r²SCAN on HSE06 geometries gives interstitial Nb in diamond cubic Si [Fd-3m] (charge 0, spin 1/2, about C3v symmetry, nucleus: Si with 4 Si at 2.36 Å, 5.93 Å from the atom with the most spin, mean of 3 alike) (remark: sensitive to the k-mesh; the isotropic part lacks core polarization) a ²⁹Si isotropic hyperfine coupling constant of -11.6 MHz and a silicon-29 dipolar hyperfine coupling constant (A∥ − A_iso)/2 of -0.90 MHz.